Q: What does DFT (LDA) give for rhombohedral InGaCdO4 (indium gallium cadmium oxide) (space group R3m)?
A: The hole mass (harmonic mean over directions) is 0.888 m_e.